[r2SCAN+rVV10] adsorbate-free Ir(111), band of the bend of CH bonded to two C and Pt (mixed with the bend of CH bonded to two C and Ir; the 3rd highest in wavenumber of 4 such; 2 modes per cell) at the reacting site after the step Pt(MeCp)Me3 → Pt(MeCp)Me2* + Me*, cell area 1.0 nm² (remark: other bonds also changed, which the equation doesn't show; the product may have lower forms): relative weight of the specified vibration in the band = 36 %
[HISS] regular Si-Si bond near the interface of SiO2 on relaxed Si0.25Ge0.75(001), 0.7 Å into the Si0.25Ge0.75 from interface 2, total charge 0, reaction: Si-Si + HF → Si-F + H-Si (remark: one path at one site in one model; not checked against measurements): energy barrier from the initial state to the transition state = 1.98 eV, reverse barrier = 1.99 eV, reaction energy, ΔE = -0.01 eV